Calculated properties

HSE run on monoclinic ZrO2 (P21/c), C on O's site next to C on O's site, in its lowest form at each charge (remark: its two charges lie on unlike sites or axes; not checked against measurements) finished: transition level above valence band (+1/0) = 3.68 eV, pressure coefficient of the transition level's height above the valence band (+1/0) = 39 meV/GPa, pressure coefficient of the transition level's depth below the conduction band (+1/0) = -43 meV/GPa